Computed values

PtMn₃ (P6₃/mmc), (101̄0) facet, 8.9 Å slab by DFT (PBE) (remark: doubtful) => work function Φ 4.61 eV
SnTiS₂Se₂ (P2/m), 2D sheet, 1-layer slab by DFT-LDA => work function Φ 6.12 eV
CdGeI₆ (P312), 2D sheet, 4 monolayers by PBE+D3 (remark: doubtful) => work function Φ 5.97 eV
FeRh2Ni (P-6m2), (11-20) surface, 7.8 Å film by revPBE (remark: doubtful) => work function Φ 4.35 eV
NbWS3Se (C2/m), sheet, 1 layer by vdW-DF2 (remark: doubtful) => work function Φ 5.99 eV
TaN, (101̄0) slab, approximately 8 Å thick, with Nb on the outermost Ta sites by DFT (PBE) => work function Φ 4.02 eV
ordered TaAs₀.₅P₀.₅ (P6̄m2), (112̄0) facet, 10.0 Å slab by AM05 => work function Φ 4.00 eV
Pt₃HfSe₄Te₄ (P3m1), 2D sheet, 2 monolayers by rev-vdW-DF2 (remark: doubtful) => work function Φ 5.50 eV
hcp Al (P6₃/mmc), (101̄0) facet, 19.7 Å slab by DFT (PBE) => work function Φ 4.05 eV; vs measured: Al (phase not stated): work function = 4.28 eV (polycrystal or average over low-index faces)
ScVSiGe (Pmc21), (010) surface, 15.2 Å film by DFT (PBEsol) => work function Φ 4.31 eV
Cr₂VSe₂Te₄ (C2/m), 2D sheet, 1-layer slab by DFT-LDA (remark: doubtful) => work function Φ 5.07 eV
Ge₂PBr, point defect Te_Br in a sheet, 12.5% Te doping by HSE06 hybrid DFT => work function Φ 5.65 eV
WNbTaC₃ (Imm2), (010) facet, 6.7 Å slab by WC => work function Φ 3.69 eV
TaTiC₂ (R3̄m), (112̄0) facet, 7.7 Å slab by r2SCAN+SOC => work function Φ 3.93 eV
CrMoSi₂ (P2₁), (001) facet, 9.4 Å slab by r2SCAN meta-GGA => work function Φ 3.97 eV
fcc Ca (Fm3̄m), (110) facet, 11.7 Å slab by r2SCAN meta-GGA => work function Φ 2.85 eV; vs measured: Ca (Fm-3m): work function = 2.82 eV
TaAl (P4/mmm), (110) surface, 7.9 Å film by DFT (PBEsol) => work function Φ 4.19 eV
Al₁₂Ta, (001) slab, around 8 Å in thickness by HSE06 hybrid DFT (remark: doubtful: this k-mesh is coarse for a metal) => work function Φ 4.29 eV
PtCu3 (Pm-3m), (111) surface, 8.6 Å film by DFT (PBE) => work function Φ 4.95 eV
pyrite IrS₂, (001) facet, 11.3 Å slab by DFT (PBEsol) => work function Φ 5.11 eV
Nb₂CTe (Imm2), (100) facet, 6.4 Å slab by DFT (PBE) => work function Φ 3.85 eV
Al₄Ni₃ (C2/m), (001) facet, 4.5 Å slab by DFT (PBEsol) => work function Φ 4.51 eV
CoNb₄Si (P4/mcc), (101) facet, 3.9 Å slab by AM05 => work function Φ 3.86 eV
Ag, (001) film, about 10 Å thick, with Au for the outermost Ag by DFT (PBE) => work function Φ 4.96 eV